Simulation summary

- Rb2AuCl [R-3m]: BLYP total (electronic + ionic) dielectric constant 6.7
- YInO2S [P4mm]: DFT-PBEsol total (electronic + ionic) dielectric constant 12.8
- Cs2Y2MgCdSe6 [Amm2]: DFT-r2SCAN total (electronic + ionic) dielectric constant 11.0
- RbKAlF5 [Pmmm], under +3% shear between [010] and [100]: DFT-PBEsol total (electronic + ionic) dielectric constant 5.9
- LaYTl2S4 [P2/m], +0.8% isotropic strain within the (001) plane: DFT-r2SCAN total (electronic + ionic) dielectric constant 25.1
- Cs2SrPb2Se4 [C2/m], -1.5% isotropic strain within the (001) plane: DFT-PBEsol (remark: doubtful) total (electronic + ionic) dielectric constant 12.1
- Mg2LiAlSe4 [Cm]: DFT-PBEsol total (electronic + ionic) dielectric constant 7.9
- ZnInAlS4 [I-4]: DFT-PBEsol total (electronic + ionic) dielectric constant 9.0